DFT results

| Compound | Symmetry | Case | Functional | Remark | Result |
|---|---|---|---|---|---|
| a-SiO₂ with 4.1 OH/nm² | - | etch step (*O)2SiF2 + HF(g) + NH3(g) → (*O)SiF3 + *OH + NH3(g) (HF breaking the Si-O back bond, with NH3 as the proton's relay; once the site has reacted with 1 HF), bonded neighbors of one Si in the initial state: F (1.57 Å), F (1.57 Å), O (1.61 Å), O (1.61 Å), lateral cell area 1.45 nm² | transition-state theory on RPBE//r2SCAN+rVV10 | r2SCAN+rVV10 missed its lab check on barriers; one patch of a glass that a learned potential made; one site of one small amorphous model; the surface is metastable, as it has a lower form | log10(k/s⁻¹) from the adsorbed state at 25 °C -2.5; log10(k/s⁻¹) from the adsorbed state at 250 °C 4.1; log10(k/s⁻¹) from the adsorbed state at 600 °C 7.7 |
| indium at the coincidence-lattice interface of molybdenum (110) with the tantalum-terminated (0001) face of WC-type TaN | - | one impurity atom per 1.05 nm², near-coincidence match of 15:14 surface cells, in-plane rotation 0.4°, misfit accommodated by straining TaN 1.4% and -0.7% | r2SCAN | this method missed its lab check; an idealized interface, with no sites tried inside the TaN; the host has moments that may be an artifact | solute-induced change in the work of separation per solute atom in the Rice-Wang model, solute on the Mo side after fracture (negative = embrittling) -1.84 eV; areal change in interface separation energy caused by the solute, solute left on the Mo surface -0.28 J m-2 |
| the reaction PtF* + H* → Pt* + HF* on Pt(111) | - | - | optB88-vdW//rev-vdW-DF2 | this method puts whole depositions too far uphill | energy of reaction with all species adsorbed separately 0.38 eV |
| gas-phase dissociation PMe2(NiPr2) → PMe2 + NiPr2 | - | - | ωB97M-V//ωB97X-D3(BJ) | not checked against measurements | bond cleavage energy at 0 K 2.97 eV |
| reaction Rh(EtCp)(CO)2* → Rh(CO)2* + (EtCp)* on Rh(111) precovered with 5.7 NH per nm² | - | simulation cell of 1.57 nm² in the surface plane | harmonic transition-state theory on optB88-vdW//rev-vdW-DF2 | the same calculation in rev-vdW-DF2 missed its lab check on clean surfaces' barriers; DFT didn't follow the whole path; may be too fast, as any rise to the separated fragments isn't counted | log10 kf(200 °C) in s⁻¹ -3.2; log10 kf(300 °C) in s⁻¹ -0.4; log10 kf(400 °C) in s⁻¹ 1.5; log10 of the reactive sticking coefficient at 300 °C, neglecting site blocking by the layer 0.0 |
| GaN(10-10) with one NH₂ on each top Ga and one H on each top N, after adsorption of 8.1 HCl per nm² | - | lateral cell area of 0.99 nm² | r2SCAN+rVV10 | - | mean Bader charge of lifted surface N bonded to 2 H from the added atoms, before modification -1.31 e; mean q_Bader(N) after modification, lifted surface N bonded to 2 added H atoms -1.13 e |
| Si–N bond-breaking reaction of the SiCN model cluster Si(CH₃)₂(NH₂)-NHSiH₃ with HF and H₃PO₄ in water | - | 3 more waters included explicitly, 1 mol dm⁻³ etchant with its components already associated, proceeds associatively | PBE0-D3(BJ)/SMD//B3LYP-D4 | this method missed its lab check | relative Gibbs energy of the pre-reactive complex (25 °C, separated reactants as zero) -34.1 kJ mol⁻¹; ΔG_TS1 referenced to the separate reactants (Si–F bond making and H transfer, T = 25 °C) 4.0 kJ mol⁻¹; free energy of intermediate 1 (adduct) at 25 °C with respect to the separated reactants -21.1 kJ mol⁻¹; Gibbs free energy of the second intermediate (adduct) relative to the separated reactants at 25 °C -42.0 kJ mol⁻¹; ΔG of the product complex vs. separated reactants (25 °C) -54.3 kJ mol⁻¹ |
| zinc-blende gallium antimonide | #216 | oxygen-for-antimony substitution, spin-polarized, total moment 1 μB at charge state 0 and 0 μB at charge state -1, not the lowest-energy structure but a metastable one at charge state -1 | HSE06 | one charge is never the lowest (negative U); from an extrapolated curve; such barriers missed their lab check, and real ones can be far lower | classical hole trapping barrier from configuration-coordinate potential energy curves, defect charge -1 before capture 0.03 eV |
| In-Ga-Zn oxide (amorphous, 3:1:1 metal atomic ratio) | - | Zn atom (neighbours O at 1.99, 2.01 and 2.04 Å; H at 1.63 Å; nearest metal Zn at 3.16 Å; 1.63 Å from the defect) at interstitial H (charge -1; as H on metal; nearest metals Zn at 1.6 Å, In at 2.3 Å, In at 2.6 Å, Zn at 3.7 Å and Ga at 3.7 Å) | r2SCAN | not checked against measurements; a learned potential made the glass; usually not the lowest form at this charge; includes a lasting rearrangement of the glass; without the cell's charged background, about 0.2 eV higher per unit of positive charge; with the core hole its sign may differ | Zn 1s binding energy shift in the initial-state approximation, relative to the Zn mean in the pristine film 0.30 eV; Zn 1s binding energy shift in the initial-state approximation, relative to the same atom without the defect 0.32 eV |
| MgZnO2 | Pmc21 | Er on Zn's site, an ordered alloy | r2SCAN with HSE06 band edges + a hydrogenic model with r2SCAN's band mass | the host's gap may be too narrow; this method missed its lab check; 4f levels left out | trap level Et − Ev (+/0) 3.78 eV; trap depth Ec − Et (+/0) 0.08 eV |
| palladium silicide | #189 | vacancy-mediated bismuth diffusion, substitutional on the Pd site, paired with V_Pd | r2SCAN | not checked against measurements; the host rearranges differently round the pair and the lone vacancy | Eb(solute–vacancy), with Eb > 0 for attraction 0.53 eV |
| GaAs(110) with a single OH on each outermost Ga and a single H on each outermost As | - | recoil ejection of OH from the surface, entire OH fragment knocked perpendicularly away from the surface, initially held by 1 O–Ga bond with its O atom 0.49 Å lower than the highest atom, lateral cell area 1.35 nm², 0 K | r2SCAN molecular dynamics | not checked against measurements | kinetic energy left in the outward centre-of-mass motion of OH once free of the surface, estimated for a recoil of 4.743 eV 0.12 eV; kinetic energy left in the outward centre-of-mass motion of OH once free of the surface, estimated for a recoil of 6.211 eV 1.75 eV |
| aqueous cleavage of the Al-O bond of [AlF2(H2O)3-OH2]⁺ by water | - | +3 explicit H2O, pure H2O, H2O exchange | ωB97M-V/SMD//B3LYP-D4 | this method missed its lab check | relative Gibbs energy of the pre-reactive complex (25 °C, separated reactants as zero) -10.2 kJ mol⁻¹ |
| the reaction HfF4(g) + 4 SiH2Cl2(g) → HfSi2(s) + 2 SiF2(g) + 8 HCl(g) | - | - | r2SCAN+rVV10//rev-vdW-DF2 | this method missed its lab check, putting depositions too far uphill | electronic energy change of the reaction, ΔE 9.42 eV; reaction free energy at 200 °C with each gas at 1 bar 6.18 eV; reaction free energy at 300 °C with each gas at 1 bar 5.55 eV; reaction free energy at 400 °C with each gas at 1 bar 4.92 eV |
| non-crystalline In-Zn oxide of metal composition In:Zn = 2:1 | - | O atom (bonded to 3 In and 1 Zn at 2.04 to 2.21 Å), pristine structure from quench run 5 | r2SCAN | such values missed their lab check; a learned potential made the glass | nuclear quadrupole coupling constant C_Q of ¹⁷O 1.26 MHz; electric-field-gradient (EFG) asymmetry η 0.51 |
| gas-phase abstraction TaH3Cp2 + O → TaH2Cp2 + OH | - | - | ωB97X-D3(BJ) | - | internuclear separation of the reacting Ta–H bond in the first reactant 1.77 Å; Mayer bond order in reactant 1 of the Ta–H bond involved in the reaction 0.92; Hirshfeld charge q_Ta in reactant 1 0.25 e |